Simulation summary

cubic NpS2 (space group Fm-3m) | r²SCAN shifted to the HSE06 gap | direct absorption at 589 nm 0.00 per μm | efficiency of an ideal solar cell 0.5 μm thick by direct absorption 9.6 %
pyrochlore Dy2O7Ru2 | r²SCAN shifted to the HSE06 gap | direct absorption at 589 nm 10 per μm | efficiency of an ideal solar cell 0.5 μm thick by direct absorption 21.3 %
cubic Cu3Mn4O12Zn (space group Im-3) | r²SCAN+U shifted to the HSE06 gap | direct absorption at 589 nm 1.5 per μm | efficiency of an ideal solar cell 0.5 μm thick by direct absorption 12.4 %
cubic HgK2Se (space group Fm-3m) | r²SCAN+rVV10 shifted to the HSE06 gap | direct absorption at 589 nm 0.00 per μm | efficiency of an ideal solar cell 0.5 μm thick by direct absorption 10.7 %
cubic Cl6Cs2CuK (space group Fm-3m) | r²SCAN+rVV10 shifted to the HSE06 gap | direct absorption at 589 nm 17 per μm | efficiency of an ideal solar cell 0.5 μm thick by direct absorption 20.2 %
cubic PmRhTe (space group F-43m) | r²SCAN shifted to the HSE06 gap | direct absorption at 589 nm 21 per μm | efficiency of an ideal solar cell 0.5 μm thick by direct absorption 31.0 %
antifluorite Ca2Sn | r²SCAN shifted to the HSE06 gap | direct absorption at 589 nm 32 per μm | efficiency of an ideal solar cell 0.5 μm thick by direct absorption 27.0 %
cubic ordered Mg0.25Hg0.75Se (space group P-43m) | r²SCAN+rVV10 shifted to the HSE06 gap | direct absorption at 589 nm 9.6 per μm | efficiency of an ideal solar cell 0.5 μm thick by direct absorption 24.4 %
cubic CsN2V (space group Fd-3m) | r²SCAN shifted to the HSE06 gap | direct absorption at 589 nm 44 per μm | efficiency of an ideal solar cell 0.5 μm thick by direct absorption 32.0 %
cubic F6Hg2Mn2S (space group Fd-3m) | r²SCAN+U shifted to the HSE06 gap | direct absorption at 589 nm 0.14 per μm | efficiency of an ideal solar cell 0.5 μm thick by direct absorption 4.5 %
LiNbFeSi (space group F-43m) | r²SCAN shifted to the HSE06 gap | direct absorption at 589 nm 3.5 per μm | efficiency of an ideal solar cell 0.5 μm thick by direct absorption 11.1 %
cubic Au3Bi4Pr3 (space group I-43d) | r²SCAN+rVV10 shifted to the HSE06 gap | direct absorption at 589 nm 66 per μm | efficiency of an ideal solar cell 0.5 μm thick by direct absorption 19.8 %